{"compound": "ordered In₀.₅Ga₀.₅", "space_group": "Pm3̄m, cubic", "method": "DFT (PBE)", "density of electronic states g(E) within roughly 0.2 eV on either side of the Fermi level [states/eV per atom]": 0.422, "energy difference ΔE with respect to the C2/m phase [meV atom⁻¹]": -11.28}